| formula | space group | system | theory | remark | formation energy [eV] |
|---|---|---|---|---|---|
| Pt6YMg | P4/mmm | neutral Pt-on-Y antisite defect, 32-atom cell, from the pure elements | r2SCAN | - | 4.53 |
| RbGeSbBr6 | P312 | neutral Li interstitial, 27-atom cell, from the pure elements | r2SCAN+D3(BJ)-ATM | doubtful: the cell's symmetry or starting geometry may have kept it from a lower structure | -0.93 |
| MoNbCN | P-6m2 | neutral Nb-on-Mo antisite defect, 32-atom cell, from the pure elements | r2SCAN | - | -0.91 |
| InZnCoZr | F-43m | neutral C interstitial, 32-atom cell, from the pure elements | MACE-MPA-0 (machine-learned potential) | - | 1.50 |
| Na4Ag2SbBi | Amm2 | neutral Bi-on-Na antisite defect (site 2 of 2), 32-atom cell, from the pure elements | PET-OMat-S (machine-learned potential) | - | 1.30 |
| Co4IrTa | F-43m | neutral Ta vacancy, 24-atom cell, from the pure elements | r2SCAN | - | 3.91 |
| PtSn3S7Te | R3m | neutral S-on-Sn antisite defect, 24-atom cell, from the pure elements | r2SCAN+rVV10 | doubtful: it includes the strain energy of another functional's geometry | 2.80 |
| InGa5AlSb7 | Cm | neutral Ga vacancy (site 5 of 5), 28-atom cell, from the pure elements | MACE-MPA-0 (machine-learned potential) | - | 1.55 |
| SnLa2Ge2 | P4/mbm | neutral Sn-on-Ge antisite defect, 30-atom cell, from the pure elements | PET-MAD-S 1.6 (machine-learned potential) | - | 0.33 |
| Y4ScP5 | I4/m | neutral P vacancy (next to 2 Sc and 4 Y), 30-atom cell, from the pure elements | PBEsol | - | 2.85 |
| Pt2WTiSi4 | P4/mmm | neutral W vacancy, 32-atom cell, from the pure elements | r2SCAN-L | doubtful: it includes the strain energy of another functional's geometry | 0.63 |
| CrTi8WC10 | C2/m | neutral W-on-Ti antisite defect (site 2 of 4), 40-atom cell, from the pure elements | optB88-vdW | doubtful: it includes the strain energy of another functional's geometry | 1.30 |